Computed values

| Formula | Case | Method | Remark | Gibbs energy of the reactant complex relative to the separated reactants (25 °C) [kJ/mol] | Gibbs energy of the first transition state relative to the separated reactants (Si-O forms and H transfer, 25 °C) [kJ/mol] | Gibbs energy of the intermediate relative to the separated reactants (adduct, 25 °C) [kJ/mol] | Gibbs energy of the second transition state relative to the separated reactants (H-O forms, Si-H breaks, O-O breaks and 2 H transfers, 25 °C) [kJ/mol] | Gibbs energy of the product complex relative to the separated reactants (25 °C) [kJ/mol] |
|---|---|---|---|---|---|---|---|---|
| aqueous oxidation of the Si-H bond of Si(OSiH3)3-H (a cluster model of silicon's native oxide) by H2O2 with F⁻ | multi-step oxidation pathway, 3 extra explicit waters, 1 mol L⁻¹ pre-associated etchant | r²SCAN-D4/SMD//B3LYP-D4 | this method missed its lab check | 29.6 | 51.2 | 42.3 | 52.1 | -426.9 |